Calculated properties

Formula, Symmetry, Theory, Volume [Å³ per atom]
Al3InPSb3, "R3m, no. 160", HSE12s, 28
Ag2Si, "Immm, no. 71", DFT-r2SCAN, 17
PbGe9, "I-4m2, no. 119", DFT-PBEsol, 24
BaAuAgGe2, F222, DFT-PBEsol, 22